First-principles data

Task: estimate the r2SCAN result for cubic InP (indium phosphide) in F-43m (constant hydrostatic P = 8 GPa, tension ∥ [100], other σ_ij relaxed, σ and ε referenced to the state under P alone).
Answer: distance between the In-P neighbours that the load stretches most (at 12.5% tensile strain) 2.514 Å, distance between the In-P neighbours that the load stretches most (at 15% tensile strain) 2.526 Å and distance between the In-P neighbours that the load stretches most (at 17.5% tensile strain) 2.539 Å